First-principles data

Within DFT (LDA), NaAgF6 [R-3] (remark: without LO-TO splitting) is found to have a highest Γ-point phonon frequency of 632 cm^-1.

Within DFT-PBEsol, Pt2CuIn [Pmmm] (remark: without LO-TO splitting) is found to have a highest Γ-point phonon frequency of 195 cm^-1.

LaAgCdSb2 [P3m1] (at 1 gigapascals) was studied in DFT-PBEsol (remark: without LO-TO splitting), where its highest Γ-point phonon frequency equals 153 cm^-1.

Within SevenNet-0 (machine-learned potential), Sc3Zn2Cd [P4/mmm] (remark: without LO-TO splitting) is found to have a highest Γ-point phonon frequency of 165 cm^-1.

Ba2RuH6 [Fm-3m] was studied in DFT-r2SCAN (remark: without LO-TO splitting), where its highest Γ-point phonon frequency equals 1724 cm^-1.

Within DFT-PBEsol, Co2CuAl [Fm-3m] (on the lattice of Rh2CuAl) (remark: without LO-TO splitting) is found to have a highest Γ-point phonon frequency of 264 cm^-1.

CsRbK2ZnSb2 [R3m] was studied in DFT-r2SCAN (remark: without LO-TO splitting), where its highest Γ-point phonon frequency equals 285 cm^-1.

KB3S5 [P1] (ε_[010] = +1.2%, uniaxial) was studied in MACE-MPA-0 (machine-learned potential) (remark: without LO-TO splitting), where its highest Γ-point phonon frequency equals 847 cm^-1.

ZrSiC2 [P63mc] was studied in PET-OMAD-S+D3(BJ) (machine-learned potential) (remark: without LO-TO splitting), where its highest Γ-point phonon frequency equals 833 cm^-1.

In3Bi2 [P-3m1] (on the lattice of In3Sb2) was studied in HSE03 (remark: without LO-TO splitting), where its highest Γ-point phonon frequency equals 111 cm^-1.

Within DFT-PBEsol, BaAlAs2O8 [P-3m1] (remark: without LO-TO splitting) is found to have a highest Γ-point phonon frequency of 922 cm^-1.

Within DFT-PBEsol, NbPtAl [F-43m] (remark: without LO-TO splitting) is found to have a highest Γ-point phonon frequency of 283 cm^-1.

Within DFT-PBEsol, Al2NP [Pmc21] (remark: without LO-TO splitting) is found to have a highest Γ-point phonon frequency of 664 cm^-1.

In4Al2PN5 [P3m1] was studied in DFT-PBEsol (remark: without LO-TO splitting), where its highest Γ-point phonon frequency equals 708 cm^-1.

CuAu2PdIn [P3m1] was studied in SevenNet-0 (machine-learned potential) (remark: without LO-TO splitting), where its highest Γ-point phonon frequency equals 190 cm^-1.

Within PET-OMat-S (machine-learned potential), diyttrium carbide electride (+3% shear, axes [11-20] and [1-100]) (remark: without LO-TO splitting) is found to have a highest Γ-point phonon frequency of 381 cm^-1.

Within SevenNet-0 (machine-learned potential), Sc2AlIn [Fm-3m] (cell parameters taken from Sc2ZnIn) (remark: without LO-TO splitting) is found to have a highest Γ-point phonon frequency of 169 cm^-1.

titania [I4/mmm] was studied in DFT-PBEsol (remark: without LO-TO splitting), where its highest Γ-point phonon frequency equals 992 cm^-1. As measured, TiO2 (rutile, P42/mnm) has a highest zone-centre phonon of 826 cm⁻¹ (Raman-active B2g mode).

In2Al3As5 [I-4m2] was studied in DFT-PBEsol (remark: without LO-TO splitting), where its highest Γ-point phonon frequency equals 365 cm^-1.

NbAu5 [Cmmm] (ε_[001] = -1.6%, uniaxial) was studied in DFT-PBEsol (remark: without LO-TO splitting), where its highest Γ-point phonon frequency equals 172 cm^-1.

Within DFT-PBEsol, Na6OTe2 [P-3m1] (remark: without LO-TO splitting) is found to have a highest Γ-point phonon frequency of 364 cm^-1.

Ag2PbBr4 [C2/m] ((010) plane strained biaxially by +0.75%) was studied in MACE-MPA-0 (machine-learned potential) (remark: without LO-TO splitting), where its highest Γ-point phonon frequency equals 152 cm^-1.

Within DFT-PBEsol, LaRh2Pt3 [Cmmm] (remark: without LO-TO splitting) is found to have a highest Γ-point phonon frequency of 255 cm^-1.

Tl2ThSnS4 [P2/m] was studied in DFT-PBEsol (remark: without LO-TO splitting), where its highest Γ-point phonon frequency equals 283 cm^-1.

boron monoselenide [Fmm2] was studied in rVV10 (remark: without LO-TO splitting), where its highest Γ-point phonon frequency equals 974 cm^-1.

Ni6FeSb [Cmmm] was studied in DFT-HSE06 (remark: doubtful; without LO-TO splitting), where its highest Γ-point phonon frequency equals 279 cm^-1.

Within DFT-PBEsol, In5P4Sb [Cm] (+2% uniaxial strain along [100]) (remark: without LO-TO splitting) is found to have a highest Γ-point phonon frequency of 319 cm^-1.

Within MACE-MPA-0 (machine-learned potential), WMoRhCu [Pmmm] (cell parameters taken from WMoRhPt) (remark: without LO-TO splitting) is found to have a highest Γ-point phonon frequency of 184 cm^-1.

Pb2MgS2Se [I4/mmm] was studied in PET-MAD-S 1.6 (machine-learned potential) (remark: without LO-TO splitting), where its highest Γ-point phonon frequency equals 272 cm^-1.

Ti2AlSi [P4/mmm] was studied in MACE-MPA-0 (machine-learned potential) (remark: without LO-TO splitting), where its highest Γ-point phonon frequency equals 322 cm^-1.

Ga7NP3Bi3 [R3m] was studied in PET-OMat-S (machine-learned potential) (remark: without LO-TO splitting), where its highest Γ-point phonon frequency equals 543 cm^-1.

Within DFT-HSE06, CrB-type VB [Cmcm] (+1.2% biaxial strain in the (100) plane) (remark: without LO-TO splitting) is found to have a highest Γ-point phonon frequency of 755 cm^-1.